{"formula": "NaCa2AcS4", "sg": "P2/m", "xc": "r²SCAN+rVV10", "mean net atomic charge of Na from Bader analysis [e]": 0.86, "mean net atomic charge of Ca from Bader analysis [e]": 1.52, "mean net atomic charge of Ac from Bader analysis [e]": 2.04, "mean net atomic charge of S from Bader analysis [e]": -1.49}
{"formula": "Sr3(BH4)3(BO3)", "sg": "Cmc21", "xc": "r²SCAN shifted to the HSE06 gap", "zero-frequency electronic refractive index": 1.62, "ion-clamped dielectric constant": 2.62, "real part of the complex refractive index at 589 nm": 1.63, "optical anisotropy Δn in the long-wavelength limit": 0.015, "589 nm birefringence": 0.016, "Vd": 54}
{"formula": "GdB3O6", "sg": "C2/c", "xc": "r2SCAN", "site-projected magnetic moment of Gd [μB]": 6.88}
{"formula": "KCd2P3O10", "sg": "P21/m", "xc": "HSE06", "calculated direct band gap [eV]": 5.47, "calculated band gap with SOC [eV]": 5.47}
{"formula": "Na15Pb4", "sg": "I-43d", "xc": "r2SCAN", "ε″ (interband, 0.5 eV)": 9.6, "ε″ (interband, 0.75 eV)": 10, "ε″ (interband, 1 eV)": 21, "ε″ (interband, 1.25 eV)": 29, "ε″ (interband, 1.5 eV)": 25, "ε″ (interband, 2 eV)": 16}
{"formula": "Ru2ZrSn", "sg": "P4/mmm", "xc": "r2SCAN", "volume per atom [Å3/atom]": 16.6}
{"formula": "AgAlO2", "sg": "Pna21", "xc": "r²SCAN shifted to the HSE06 gap", "zero-frequency electronic refractive index": 1.89, "ion-clamped dielectric constant": 3.56, "real part of the complex refractive index at 589 nm": 1.94, "optical anisotropy Δn in the long-wavelength limit": 0.010, "589 nm birefringence": 0.016, "energy at which direct absorption first reaches 1 per micrometre [eV]": 2.89}
{"formula": "In2VF4", "sg": "I4/mmm", "xc": "r²SCAN+U", "volume per atom [Å3/atom]": 16.9}
{"formula": "Cs2Ho2PuSe6", "sg": "C2/m", "xc": "r²SCAN+rVV10", "shortest Pu–Se bond length [Å]": 2.83, "shortest Ho–Se bond length [Å]": 2.85, "shortest Cs–Se bond length [Å]": 3.59}
{"formula": "Sc2GaAl3", "sg": "Fmmm", "xc": "r2SCAN", "reflectance at 450 nm [%]": 52, "reflectance at 550 nm [%]": 49, "reflectance at 633 nm [%]": 54, "reflectance at 650 nm [%]": 55}
{"formula": "SrMg2Rh", "sg": "Cmcm", "xc": "r2SCAN", "unscreened plasma frequency [eV]": 3.97, "RMS Fermi velocity [×10⁵ m/s]": 5.47, "interconnect figure of merit ρλ [×10⁻¹⁶ Ω m²]": 18.9, "minimum plasma frequency [eV]": 3.27, "ωp,max [eV]": 4.72, "product of resistivity and electron mean free path along the most favourable axis [×10⁻¹⁶ Ω m²]": 15.4}
{"formula": "Hf2Ru3Al", "sg": "P4/mmm", "xc": "r2SCAN", "shortest Ru–Al bond length [Å]": 2.67, "shortest Hf–Ru bond length [Å]": 2.74}
{"formula": "AcCd5", "sg": "P6/mmm", "xc": "r2SCAN", "spectral extent of optical hyperbolicity [eV]": 0.00, "interband ε2 averaged over 800–2500 nm": 40}
{"formula": "SrAg4Si2", "sg": "Cmmm", "xc": "r2SCAN", "mean net atomic charge of Sr from Bader analysis [e]": 1.40, "mean net atomic charge of Ag from Bader analysis [e]": -0.22, "mean net atomic charge of Si from Bader analysis [e]": -0.26}
{"formula": "Ca2Au6Ga", "sg": "P-3m1", "xc": "r2SCAN", "density of states at the Fermi energy including spin-orbit interaction [per eV per atom]": 0.37}
{"formula": "La2Rh3", "sg": "Fdd2", "xc": "r2SCAN", "L* (CIELAB colour)": 80, "color coordinate a*": 0.00, "color parameter b*": 1, "C*ab": 1}
{"formula": "LiNi2Si", "sg": "Fm-3m", "xc": "r2SCAN", "bulk modulus [GPa]": 166}
{"formula": "Ni3Ge2", "sg": "Cmcm", "xc": "r2SCAN", "C_abs/V of a small sphere in water (400–700 nm) [μm²/μm³]": 16, "C_abs/V of a small sphere in water (700–1350 nm) [μm²/μm³]": 5.4}
{"formula": "ThTa6Cl18", "sg": "R-3", "xc": "r²SCAN+rVV10", "magnitude of e²qQ/h at the Ta site [MHz]": 417, "highest nuclear quadrupole resonance frequency of tantalum [MHz]": 89.4}
{"formula": "Au5Ge2Sb2", "sg": "C2/m", "xc": "r2SCAN", "⟨V_Bader⟩(Au) [Å^3]": 24.0, "⟨V_Bader⟩(Ge) [Å^3]": 17.6, "⟨V_Bader⟩(Sb) [Å^3]": 24.2}
{"formula": "Mg2NiAg", "sg": "P4/mmm", "xc": "r2SCAN", "Js [T]": 0.045, "spin polarization at the Fermi level [%]": -14}
{"formula": "MoRu3", "sg": "P-6m2", "xc": "r2SCAN", "molybdenum electric field gradient (Vzz) [×10²¹ V/m²]": -1.83, "asymmetry parameter η of the Mo EFG tensor": 0.00, "magnitude of e²qQ/h at the Mo site [MHz]": 0.972, "highest nuclear quadrupole resonance frequency of molybdenum [MHz]": 0.292}
{"formula": "Ta3Fe2", "sg": "P4/mmm", "xc": "r2SCAN", "Ta 5d PDOS per atom integrated over occupied states": 4.0, "mean energy of the filled tantalum 5d states measured from the Fermi level [eV]": -2.56, "Fe 3d PDOS per atom integrated over occupied states": 6.8, "mean energy of the filled iron 3d states measured from the Fermi level [eV]": -2.21}
{"formula": "Sb3TeSe6", "sg": "P21/m", "xc": "r²SCAN+rVV10", "formation energy from the elements [eV per atom]": -0.14}